Simulation summary

crystal & space group & theory & calculated Eg [eV] \\
\hline
K2PaV2O7 & C2/m & HSE & 1.03 \\